Calculated properties

According to PBEsol + dilute-defect thermodynamics with r2SCAN vibrations, Al on Ni's site in NiAl in Pm-3m (remark: not checked against measurements) has a log10 of the equilibrium concentration per lattice site at 400 °C (stoichiometric crystal) of -14.5, a log10 of the equilibrium concentration per lattice site at 400 °C (0.2 at.% excess Al) of -8.6 and a log10 of the equilibrium concentration per lattice site at 400 °C (0.2 at.% excess Ni) of -17.4.
At the PBEsol + dilute-defect thermodynamics with r2SCAN vibrations level, a Si self-interstitial (Si$_{i}$) in pentatitanium trisilicide (Ti$_5$Si$_3$) in P6$_3$/mcm, hexagonal (lowest-energy non-dumbbell interstitial found, in an open site) (remark: not checked against measurements) shows a log10 of the equilibrium concentration per lattice site at 400 °C (stoichiometric crystal) of -10.5, a log10 of the equilibrium concentration per lattice site at 400 °C (0.2 at.% excess Si) of -2.5 and a log10 of the equilibrium concentration per lattice site at 400 °C (0.2 at.% excess Ti) of -15.5.
According to r2SCAN + dilute-defect thermodynamics with r2SCAN vibrations, a Mo vacancy defect (VMo) in pentamolybdenum trisilicide (Mo$_5$Si$_3$) in I4/mcm, tetragonal (4-fold Wyckoff position with -42m site symmetry) (remark: this method missed its lab check on diffusion in compounds) has a log10 of the equilibrium concentration per lattice site at 400 °C (stoichiometric crystal) of -8.6, a log10 of the equilibrium concentration per lattice site at 400 °C (0.2 at.% excess Mo) of -11.0 and a log10 of the equilibrium concentration per lattice site at 400 °C (0.2 at.% excess Si) of -5.9.
At the PBEsol + dilute-defect thermodynamics with r2SCAN vibrations level, an Al vacancy (VAl) in aluminum (Al) in Fm$\bar{3}$m, cubic (remark: the same calculation in r2SCAN missed its lab check on diffusion in compounds, but not in pure metals) shows a log10 of the equilibrium concentration per lattice site at 400 °C of -5.2.